Simulation summary

formula, symmetry, system, method, remark, energy of formation [eV per atom], observed
PdTe2, Pa-3, -, PBEsol, -, -0.33, "PdTe2 (P-3m1): formation enthalpy -75.75 kJ/mol, or -0.2617 eV/atom (298.15 K, solution calorimetry)"
AgNiCo2, P3m1, -, PET-OMat-S (machine-learned potential), -, 0.26, -
W2MoO9, P-3m1, -, PBEsol, -, -2.11, -
Ni2CoCl5Br, Cm, -, PBEsol, doubtful: it includes the strain energy of another functional's geometry, -0.60, -
CuAgS, Cmcm, -, vdW-DF-C09, doubtful: it includes the strain energy of another functional's geometry, -0.10, -
chalcopyrite GaLiTe2, I-42d, -, PET-MAD-S 1.6+D3(BJ) (machine-learned potential), -, -0.75, -
hexagonal WSi2, -, -, PW91, doubtful: it includes the strain energy of another functional's geometry, -0.22, WSi2 (I4/mmm): formation enthalpy -91.8 kJ/mol
GeBi2Se2Te2, R3m, "free-standing 2D crystal, 1 layer", rev-vdW-DF2, -, -0.21, -
NbTiGeSi3, C2, -, SevenNet-l3i5 (machine-learned potential), -, -0.52, -
Ge3Si3N8, Pm, -, PET-OMat-S (machine-learned potential), -, -0.62, -
FeB-type LaSi, -, -, WC, doubtful: it includes the strain energy of another functional's geometry, -0.76, formation enthalpy -130 kJ/mol (298 K)
delta′-NbN, -, -, PBEsol, -, -1.36, NbN (phase not stated): formation enthalpy -59 kcal/mol (298 K)
TaWMo, I4mm, -, PBEsol, -, -0.15, -
ordered Sr0.375Ca0.625, I4/mmm, -, PBE, -, 0.02, -
Zn5MgO6, R3, -, r2SCAN, -, -1.87, -
Ga3ScO6, R3, -, SevenNet-l3i5 (machine-learned potential), -, -2.22, -
ordered Ge0.5Si0.5O2, C222_1, -, LDA, doubtful: it includes the strain energy of another functional's geometry, -2.40, -
CdPtY, I4mm, -, PBEsol, -, -0.74, -
ordered GeTe0.75S0.25, -, free-standing 2D crystal, PBE, -, -0.07, -
Cs2SnI6, Fm-3m, -, PBEsol+D3, doubtful: it includes the strain energy of another functional's geometry, -1.46, -
ordered Ga0.5Al0.5Sb, R3m, -, PET-OMat-S+D3(BJ) (machine-learned potential), -, -0.07, -
Ca4OF6, P4_2/nmc, -, PBEsol, -, -3.78, -
As2Se2S, C2/m, -, PBE+D3(BJ), -, -0.14, -
NiCu2, Fm-3m, -, WC, doubtful: it includes the strain energy of another functional's geometry, 0.49, -